crystal; system; method; remark; result
amorphous InGaZnO4; "O atom (bonded to 4 In; 3.94 Å from the defect) at interstitial H (charge -1; as H on metal; nearest metals Ga at 1.6 Å, Zn at 2.0 Å, Ga at 2.8 Å, In at 3.0 Å and Ga at 3.3 Å)"; LAK on r2SCAN geometries; "such values missed their lab check; a learned potential made the glass; usually not the lowest form at this charge; includes a lasting rearrangement of the glass"; ¹⁷O quadrupole coupling constant (C_Q) -2.68 MHz
α-cristobalite SiO2(101) surface with a single-silanol density of 4.9 nm⁻²; "reaction O-SiMe3* + MoO2Cl2 → O-MoO2Cl* + SiMe3Cl (inhibitor's displacement; following O-H* + SiMe3(NMe2) → O-SiMe3* + HNMe2; the grafted Si is bonded to one O of the surface), 1.63 nm² cell"; HSE06-D3(BJ)//r2SCAN+rVV10; not checked against measurements; "forward reaction barrier from the adsorbed state 2.14 eV; ETS − E(separated reactants) 1.37 eV; reverse activation barrier measured from the adsorbed final state 1.82 eV; overall energy barrier including desorption (largest rise from any state to a later one) 2.14 eV"